When interstitial C at the Σ75 (3 -4 0)/(2 -11 10) 52.2° asymmetric grain boundary in CsCl-type NiAl (site ranked 35 of 108 from the most stable by a learned potential, 0.81 solute atoms per nm²) is calculated with LAK + Landauer transport (remark: the same calculation in r2SCAN missed its lab check on pure metals' clean boundaries; may depend on the cell's size; may not be converged), the ΔRA relative to the clean boundary is 0.092 fΩ m², the areal resistance is 0.870 fΩ m², the R̄ (incident from (3 -4 0) grain) is 47.0 %, the R̄ (incident from (2 -11 10) grain) is 47.6 % and the Landauer conductance divided by cross-sectional area is 0.5430 ×10¹⁵ S/m².

When Cu at the Σ5 (310)[001] symmetric tilt grain boundary in bcc Mo (substituting for Mo, 6.37 solute atoms per nm²) is calculated with PBEsol + Landauer transport (remark: the same calculation in r2SCAN missed its lab check on pure metals' clean boundaries; the solute changed the boundary's structure; may not be converged), the ΔRA relative to the clean boundary is 0.266 fΩ m², the areal resistance is 0.904 fΩ m², the mean electron reflectivity is 53.3 % and the Landauer conductance divided by cross-sectional area is 0.5902 ×10¹⁵ S/m².